With r2SCAN+rVV10, we obtain for orthorhombic Ga9 Mo2 Ti1 (Fmmm, #69) (using the TiMo₂Al₉ cell parameters) a theoretical bandgap of 0.00 eV.

With GGA-PBEsol, we obtain for rhombohedral La1 Na1 Se1 Te1 (R3̄m, #166) (remark: without LO-TO splitting) a highest optical phonon frequency at Γ of 184 1/cm.